Calculated properties

Compound; Symmetry; Theory; F K-edge linear dichroism [Mb]; Redshift of the first fluorine K-edge peak from the conduction band onset by the Bethe-Salpeter equation [eV]
nitrogen(III) fluoride; #160; BSE on r2SCAN; 2.95; 8.6